Simulation summary

At the r2SCAN+rVV10//rev-vdW-DF2 level, the elementary step HCOOH* → CHOH* + O* on O-covered Mo(110) with 6.2 preadsorbed O atoms per nm² (lateral cell area: 1.12 nm²) (remark: the same calculation in rev-vdW-DF2 missed its lab check on clean surfaces' barriers; the barrier may be too high, as the path starts above the reactants' lowest state) shows a reverse activation barrier from the separately adsorbed products of 1.57 eV and an energy of the transition state less that on the clean surface, both relative to the gas of 0.49 eV.